Computed values

| compound | case | theory | remark | result |
|---|---|---|---|---|
| a-InGaZnO4 with OH coverage of 6.9 nm⁻² | C atom (bonded to H and 2 C; one of 3 alike) of intact adsorbed MgCp2, coverage 0.86 per nm² | PBEsol ΔSCF on r²SCAN+rVV10 geometries | not checked against measurements; one small patch, and a learned potential made the glass; the surface is metastable, as it has a lower form; partly dissociated, with a bond stretched by over 18%; a bond of the surface opens | core-level C 1s binding-energy shift (relative to C bonded to H, 2 C and Mg in gaseous MgCp2) -1.41 eV |
| p(2×2) asymmetric-dimer reconstruction of clean Si(100) | C atom (bonded to 3 H and N; one of 8 alike) of intact adsorbed Ti(NMe2)4, coverage 0.85 per nm² | HSE06 ΔSCF on r²SCAN+rVV10 geometries | not checked against measurements; partly dissociated, with a bond stretched by over 18% | core-level C 1s binding-energy shift (relative to C bonded to 3 H and N in gaseous Ti(NMe2)4) -0.07 eV |